DFT results

| crystal | symmetry | functional | remark | result |
|---|---|---|---|---|
| P63/mmc Ti(10-10)/C2/m Ga2O3(100) interface | - | r2SCAN+rVV10 | - | shortest interfacial contact distance 1.98 Å; interface dipole potential -0.258 eV |
| Cmcm YGe(001)/Fm-3m SrO(100) interface, coincidence cell 2 | - | r2SCAN+rVV10 | - | shortest interfacial contact distance 2.21 Å; interface dipole potential 2.02 eV |
| rhombohedral dysprosium zirconium phosphide DyZrP2 | R-3m, No. 166 | r²SCAN | - | B0 117 GPa |
| Fm-3m KBr(100) on Ibam Na3AgO2(001) | - | r2SCAN+rVV10 | - | interface separation energy 0.379 J/m2; shortest interfacial contact distance 2.68 Å; interface dipole potential 0.835 eV |
| Hg0.5Zn0.5Se–GaAs heterointerface on a (110) In0.25Ga0.75As substrate | - | HSE06 + SOC | - | barrier height for holes going from the first layer to the second layer -0.428 eV; computed band gap of the first layer 0.827 eV; computed band gap of the second layer 0.948 eV |
| F-43m ZnSe(110)/Fd-3m Gd2Ti2O7(110) heterojunction | - | r2SCAN+rVV10 with HSE06 band edges | 4f levels left out | barrier height for holes going from the film to the substrate 2.06 eV; barrier height for electrons going from the substrate to the film -0.0934 eV |
| Fm-3m HfC(100)/P-4m2 Si3Ge(112) [diamond structure (110)] interface | - | r2SCAN+rVV10 | this method failed a lab check: work of separation | interface separation energy 2.04 J/m2 |
| Fm-3m Au(111)/Fm-3m KI(100) interface | - | r2SCAN+rVV10 | - | shortest interfacial contact distance 3.11 Å; interface dipole potential 1.46 eV |
| P6/mmm YSi2(10-10)/Fm-3m MgO(100) interface | - | r2SCAN+rVV10 | - | shortest interfacial contact distance 1.81 Å; interface dipole potential 1.41 eV |
| R-3m Cs2O(0001)/Fm-3m LiH(100) heterojunction | - | r2SCAN+rVV10 with HSE06 band edges | - | barrier height for holes going from the film to the substrate 2.86 eV; barrier height for electrons going from the substrate to the film 1.16 eV |
| P42/mnm MgF2(100) on P63/mmc WS2(0001), fit 2 | - | r2SCAN+rVV10 | - | interface separation energy 0.206 J/m2; shortest interfacial contact distance 2.96 Å; interface dipole potential 0.0687 eV |
| tetragonal yttrium carbide Y3C5 | P4/mmm, No. 123 | r²SCAN | - | computed band gap 0.00 eV |